Calculations on K3Tl2GaBr6 (space group C2/m) with r²SCAN+rVV10 yield a hole eff. mass (b direction) of 5.0 m_e, a hole effective mass along a direction 2° from [10−1] of 5.0 m_e and a m* of holes at 24° from the normal to (001) of 11 m_e.
Calculations on the potassium silver neptunium telluride KAgNpTe3 (space group Cmcm, orthorhombic) with r²SCAN+rVV10 yield an a-axis hole effective mass of 0.78 m_e, a hole effective mass along c of 2.2 m_e and a hole eff. mass (b direction) of 27 m_e.
With r2SCAN meta-GGA, we obtain for the sodium lithium phosphide Na2LiP (space group P63/mmc, hexagonal) a mh* (ab plane) of 0.81 m_e and a hole effective mass along c of 27 m_e.
With r2SCAN meta-GGA, we obtain for CsTaCl2F4 (space group P42/mcm) a mh* (ab plane) of 5.6 m_e.
Calculations on the protactinium bromide PaBr3 (space group P-1, triclinic) with r²SCAN+rVV10 yield an a-axis hole effective mass of 1.4 m_e.
Calculations on C8H6N2O5W (space group P-1, triclinic) with r²SCAN+rVV10 yield a hole effective mass at 7° from the a axis of 17 m_e and an effective hole mass at 11 degrees from the direction perpendicular to the a–c plane of 44 m_e.
With r2SCAN meta-GGA, we obtain for the vanadium cobalt iridium germanide V2CoIrGe2 (space group Pm, monoclinic) a hole effective mass at 2° from the a axis of 1.4 m_e, a hole eff. mass (b direction) of 1.5 m_e and a m* of holes at 2° from the normal to (001) of 2.9 m_e.
Calculations on AgBi2SbS5 (space group Cmc21, orthorhombic) with r²SCAN+rVV10 yield a hole effective mass along c of 0.48 m_e, an a-axis hole effective mass of 0.53 m_e and a hole eff. mass (b direction) of 1.2 m_e.
Calculations on the strontium uranium oxide Sr3UO6 (space group P21/c, monoclinic) with r2SCAN meta-GGA yield a hole effective mass at 8° from the a axis of 2.2 m_e, a hole eff. mass (b direction) of 2.3 m_e and a m* of holes at 8° from the normal to (001) of 6.5 m_e.
With r²SCAN+U, we obtain for the potassium iron chromium oxide KFeCr2O8 (space group P-3, trigonal) a mh* (ab plane) of 4.2 m_e and a hole effective mass along c of 9.6 m_e.
With r²SCAN+rVV10, we obtain for the silver indium gallium chloride AgInGa2Cl8 (space group P-3, trigonal) a mh* (ab plane) of 7.1 m_e and a hole effective mass along c of 7.0 m_e.
Calculations on RbKVSeS2 (space group C2/m) with r²SCAN+rVV10 yield a hole eff. mass (b direction) of 1.4 m_e and a mh* (3° from c) of 35 m_e.
Calculations on POF (space group P21, monoclinic) with r²SCAN+rVV10 yield a hole eff. mass (b direction) of 0.52 m_e, a mh* (3° from c) of 1.3 m_e and a hole effective mass at 3° from the a* axis of 30 m_e.
With r²SCAN+rVV10, we obtain for the lanthanum scandium selenide LaScSe3 (space group Pnma, orthorhombic) a hole eff. mass (b direction) of 0.37 m_e, an a-axis hole effective mass of 0.38 m_e and a hole effective mass along c of 1.6 m_e.
Calculations on the mercury tin iodide HgSn2I4 (space group R-3m, rhombohedral) with r²SCAN+rVV10 yield a mh* (ab plane) of 0.84 m_e and a hole effective mass along c of 0.46 m_e.
With r2SCAN meta-GGA, we obtain for Rb2Sn2Ge2O7 (space group P-3m1) a mh* (ab plane) of 3.6 m_e and a hole effective mass along c of 1.7 m_e.
Calculations on the terbium telluride Tb2Te3 (space group Fddd, orthorhombic) with r²SCAN+rVV10 yield a hole eff. mass (b direction) of 0.47 m_e, an a-axis hole effective mass of 0.48 m_e and a hole effective mass along c of 0.49 m_e.
Calculations on the strontium lanthanum silver selenide Sr2LaAgSe4 (space group P2/m, monoclinic) with r²SCAN+rVV10 yield a hole eff. mass (b direction) of 0.36 m_e, an effective mass of holes in the [101] direction of 0.74 m_e and an effective mass of holes in the [10−1] direction of 11 m_e.
Calculations on Li5FeSi2O8 (space group C2) with r²SCAN+U yield a hole effective mass along a direction 19° from [10−1] of 4.8 m_e and a hole eff. mass (b direction) of 5.6 m_e.
With r²SCAN+rVV10, we obtain for Ta2VS6 (space group Cm) a hole effective mass at 3° from the a axis of 4.0 m_e, a hole eff. mass (b direction) of 4.7 m_e and a m* of holes at 3° from the normal to (001) of 29 m_e.
Calculations on C7H6ClNO3S (space group P21/c, monoclinic) with r²SCAN+rVV10 yield a hole eff. mass (b direction) of 2.3 m_e and a hole effective mass along c of 27 m_e.
Calculations on CoCl2·2H2O (space group C2/m) with r²SCAN+U+rVV10 yield a hole effective mass along c of 0.54 m_e.
With r2SCAN meta-GGA, we obtain for Rb2Ca(CO3)2 (space group R-3m, rhombohedral) a mh* (ab plane) of 2.0 m_e and a hole effective mass along c of 34 m_e.
With r2SCAN meta-GGA, we obtain for Na3LiZr2O6 (space group C2/m) a hole effective mass at 2° from the a axis of 2.7 m_e, a hole eff. mass (b direction) of 3.2 m_e and a m* of holes at 2° from the normal to (001) of 8.7 m_e.